Simulation summary

Task: estimate the rev-vdW-DF2 result for Al(CH3CH(CH2)CH3)2Cl adsorbed on Al/Cu-terminated η2-CuAl(001) (axes b < c < a) (remark: this method missed its lab check on binding energies).
Answer: harmonic ΔG<sub>ads</sub> at 200 °C, 10 Pa -0.53 eV, harmonic ΔG<sub>ads</sub> at 300 °C, 10 Pa -0.23 eV and harmonic ΔG<sub>ads</sub> at 400 °C, 10 Pa 0.07 eV

Q: What does HSE06 give for Al on Ti's site next to F on O's site in anatase TiO2 (I41/amd) (charge +1, spin 1/2, about C1 symmetry, nucleus: Al with 5 O at 1.84 to 1.94 Å and 1 F at 1.90 Å, part of the defect, 1.94 Å from the atom with the most spin) (remark: a lower, rearranged state exists)?
A: The site spin magnetisation (Voronoi-cell integration) is -0.005 electrons, the l = 0 projected spin population in the atom's PAW sphere is -0.002 electrons, the atomic p spin population ρ<sub>p</sub> (PAW sphere) is -0.004 electrons and the d-projected spin magnetization within the atom's PAW sphere is -0.001 electrons.